Computed values

* HSe2Ta (R3m): HSE06 theoretical E_g (1L) 3.25 eV
* Cu2Se3Zr (P21/m): HSE06 theoretical E_g (1L) 1.10 eV
* YCmCl6 (C2): HSE06 theoretical E_g (1L) 6.11 eV
* Br4OOsRb (C2/m): HSE06 theoretical E_g (1L) 1.19 eV
* AcI2F (R3m): HSE06 theoretical E_g (1L) 4.39 eV
* AsGeInS (P3m1): HSE06 theoretical E_g (1L) 2.32 eV
* CrInTe3 (P21/m): HSE06 theoretical E_g (1L) 0.29 eV
* Np2O2IBr (P4mm): HSE06 theoretical E_g (1L) 2.50 eV
* AgP2S6Y (P-31c): HSE06 theoretical E_g (1L) 3.23 eV
* ClCuS2 (P21/c): HSE06 theoretical E_g (1L) 1.97 eV
* Cl3FSn2 (C2/m): HSE06 theoretical E_g (1L) 3.55 eV
* indium(II) telluride (R3m): HSE06 theoretical E_g (1L) 2.33 eV
* Co2TaTe2 (Pnma): r2SCAN+rVV10 theoretical E_g (1L) 0.00 eV
* CaBiS2F (P4/nmm): HSE06 theoretical E_g (1L) 1.16 eV
* CoO8Pt3 (R-3m): HSE06 theoretical E_g (1L) 2.34 eV
* C28H16Cu2F8N2O10 (P-1): HSE06 theoretical E_g (1L) 3.93 eV
* CuMnTe3Y (Cmcm): HSE06 theoretical E_g (1L) 0.85 eV
* FeVCl6 (C2/c): HSE06 theoretical E_g (1L) 2.49 eV
* As2O3 (P21), layer: kind 1 of 2: HSE06 theoretical E_g (1L) 5.02 eV
* CrCu2S4 (I-42m): HSE06 theoretical E_g (1L) 1.25 eV
* niobium trisulphide (P21/c): HSE06 theoretical E_g (1L) 1.27 eV
* Ac2I2MgN2 (I4/mmm): HSE06 theoretical E_g (1L) 1.82 eV
* AuBS2 (C2/c): HSE06 theoretical E_g (1L) 2.69 eV
* B2O9S2 (C2): HSE06 theoretical E_g (1L) 9.27 eV
* At3Y (C2/m): HSE06 theoretical E_g (1L) 3.34 eV
* copper aluminium diselenide (P-4m2): HSE06 theoretical E_g (1L) 2.79 eV
* PdS4Sn (P2/m): HSE06 theoretical E_g (1L) 1.66 eV
* antimony selenide iodide (P21/m): r2SCAN+rVV10 theoretical E_g (1L) 1.62 eV, theoretical E_g,dir (monolayer) 1.80 eV, theoretical monolayer band gap with spin-orbit coupling 1.40 eV
* CaCdSbI (R-3m): r2SCAN+rVV10 theoretical E_g (1L) 1.13 eV, theoretical monolayer band gap with spin-orbit coupling 0.94 eV
* C7H8KNO3 (P21/c): HSE06 theoretical E_g (1L) 4.33 eV
* Ho2O13Te5 (P-1): HSE06 (remark: 4f levels left out) theoretical E_g (1L) 4.34 eV
* NaP15 (P-1): r2SCAN+rVV10 theoretical E_g (1L) 1.62 eV, theoretical E_g,dir (monolayer) 1.74 eV